Calculated properties

Compound	Space group	System	Functional	Remark	Result
3C-carborundum	F-43m	zinc incorporated on the carbon sublattice, charge state +4, off-site Zn (interstitial–vacancy-like), free-carrier scattering neglected, defect concentration 1×10²⁰ cm⁻³	PBEsol (partly with r2SCAN force constants) + T-matrix and Boltzmann transport	the same calculation in r2SCAN missed its lab check on dopants that give free carriers; the defect's scattering is probably a little low; may not be converged in the phonon mesh; from a small supercell, whose images affect the defect strongly	lattice thermal conductivity κL at 300 K including only the force-constant perturbation of the defect 189 W/(m K)
wurtzite AlN	P63mc	Ag on Al's site, charge -2, no free-carrier scattering, 1e20 defects/cm³	r2SCAN + T-matrix and Boltzmann transport	this method missed its lab check on dopants that give free carriers; the defect's scattering is probably a little low	lattice thermal conductivity perpendicular to the c axis at 300 K 118 W/(m K); lattice contribution to the thermal conductivity in the c direction at 300 K 117 W/(m K)